| Compound | Symmetry | Case | Method | Remark | Result |
|---|---|---|---|---|---|
| Mn2FeSi | Fm-3m | - | PBEsol | not the ground state | density of states N(E) averaged over approximately EF ± 0.4 eV 0.959 states/eV per atom; spin polarization near the Fermi level 11.82 %; largest on-site spin moment 2.003 μ_B |
| TaN | P-62m | - | TPSS | - | density of states N(E) averaged over approximately EF ± 0.4 eV 0.109 states/eV per atom |
| NbSi3C4 | P3m1 | neutral vacancy on the Si sublattice (site 1 of 3), calculated in a cell of 32 atoms | PBEsol | - | density of states N(E) averaged over approximately EF ± 0.4 eV 0.299 states/eV per atom |
| MoRu | P-6m2 | substitutional Nb impurity at the Mo site, site fraction 1/18 | PBEsol | - | density of states N(E) averaged over approximately EF ± 0.4 eV 0.958 states/eV per atom |
| Zr2Ga | I4/mcm | - | PBEsol | - | density of states N(E) averaged over approximately EF ± 0.4 eV 0.981 states/eV per atom |
| HfNbCN | R3m | Zr substituting for Hf, 1 in 7 | LDA | - | density of states N(E) averaged over approximately EF ± 0.4 eV 0.309 states/eV per atom |
| Co2B (dicobalt boride) | I4/mcm | substitutional Pd impurity at the Co site, 25% Pd substitution | PBEsol | - | density of states N(E) averaged over approximately EF ± 0.4 eV 1.035 states/eV per atom; spin polarization near the Fermi level -55.45 %; largest on-site spin moment 1.076 μ_B |
| FeCoB | Fmmm | - | r2SCAN | - | density of states N(E) averaged over approximately EF ± 0.4 eV 0.568 states/eV per atom; spin polarization near the Fermi level -48.28 %; largest on-site spin moment 2.319 μ_B |
| TaMo2Cu2Al6 | Cm | neutral vacancy on the Al sublattice (next to 6 Al, 2 Cu, 3 Mo and 1 Ta), calculated in a cell of 33 atoms | PBE | - | density of states N(E) averaged over approximately EF ± 0.4 eV 0.510 states/eV per atom |
| SbAs7 | Pm | Ge substituting for As (site 7 of 7), 1 in 28 | LDA | - | density of states N(E) averaged over approximately EF ± 0.4 eV 0.171 states/eV per atom |
| AlB2-type yttrium diboride | - | - | TPSS | - | density of states N(E) averaged over approximately EF ± 0.4 eV 0.329 states/eV per atom |
| LaRu2As2 | I4/mmm | - | PBEsol | - | density of states N(E) averaged over approximately EF ± 0.4 eV 0.529 states/eV per atom |
| rutile chromium(IV) oxide | - | - | LDA | - | density of states N(E) averaged over approximately EF ± 0.4 eV 0.403 states/eV per atom; spin polarization near the Fermi level 76.07 %; largest on-site spin moment 1.815 μ_B |
| ScTaB4 | Pmmm | - | LDA | - | density of states N(E) averaged over approximately EF ± 0.4 eV 0.112 states/eV per atom |
| MnCoFeNi5 | P4/mmm | - | r2SCAN | - | density of states N(E) averaged over approximately EF ± 0.4 eV 0.874 states/eV per atom; spin polarization near the Fermi level -63.70 %; largest on-site spin moment 3.476 μ_B |
| Hf2CSn MAX phase | - | neutral vacancy on the C sublattice, calculated in a cell of 32 atoms | r2SCAN | doubtful | density of states N(E) averaged over approximately EF ± 0.4 eV 0.372 states/eV per atom |